Calculations on TaW4Ge2Si (No. 140) with r²SCAN yield a net spin moment of 0.00 μB per atom.
Calculations on hollandite-type NaMn4O8 with r²SCAN (remark: the magnetic order is undecided) yield a net spin moment of 0.08 μB per atom.
Calculations on TlPbF3 (P4/nmm) with r2SCAN+rVV10 yield a bulk modulus of 32 GPa.
Calculations on CaCu2O4 (I41/a) with r²SCAN yield a net spin moment of 0.00 μB per atom.
Calculations on Sr3Co3O8 (No. 147) with r2SCAN+U yield a μ_0M of 0.43 T.
With r²SCAN, we obtain for Ni3RhGa4 (No. 146) an atomic volume of 12.8 Å3/atom.
With r2SCAN+U, we obtain for Cs2CoO3 (No. 64) a formation energy from the elements of -1.40 eV/atom.
Calculations on Zn3(SO4)2(TeO3) (No. 1) with r²SCAN yield a mass per unit volume of 4.23 g cm⁻³, an E_compound − E_competing phases of 50 meV per atom and a cohesive energy per atom of 4.03 eV/atom.
Calculations on TaWRe (No. 99) with r²SCAN yield a shear modulus of 153 GPa and an E-modulus of 392 GPa.
With PBE, we obtain for Cs2NbVN4 (No. 216) an atomic volume of 20.3 Å3/atom.
With r²SCAN, we obtain for Co2Ni3Zn5 (No. 20) an atomic volume of 12.1 Å3/atom.
With r²SCAN, we obtain for TaNiBe (No. 74) a formation energy from the elements of -0.28 eV/atom.
With r²SCAN, we obtain for CoZnGe (No. 70) a formation energy from the elements of -0.02 eV/atom.
Calculations on LuWB4 (No. 65) with PBE yield a net spin moment of 0.00 μB per atom.
Calculations on Mn3ReN4 (No. 215) with r²SCAN (remark: the magnetic order is undecided) yield a net spin moment of 0.00 μB per atom.
With PBE+U, we obtain for FeCr2O7 (No. 5) a formation energy from the elements of -1.72 eV/atom.